Calculated properties

1. WS2:Ta ([Ta] = 10^19 cm⁻³, growth temperature 900 °C, anion share 0.5): VASP (PBEsol with hybrid band edges) log10 of the hole concentration in cm⁻³ 17.64, solid solubility as log10(atoms/cm³) 20.51, dopant chemical potential relative to saturation -0.799 eV
2. K2CuTeCl2 in P4/nmm: rev-vdW-DF2 average volume per atom 30.0 Å³/atom